DFT results

HSE06 on r2SCAN+rVV10 geometries predicts that an isolated slab with 8 metal-atom layers built from bulk non-polar Pbcn Hf₀.₅Zr₀.₅O₂ in the (101) orientation (indices in the a, b, c = 4.9, 5.7, 5.2 Å setting, Hf/Zr alternating plane by plane, adsorbate-free) (remark: not checked against measurements; it may have no barrier to the lower form; only metastable; the k-mesh can miss a band edge) has an ionisation energy (face with the lower vacuum level) of 7.53 eV, an electron affinity (face with the higher vacuum level) of 2.15 eV and a calculated band gap (counting any surface states) of 5.44 eV.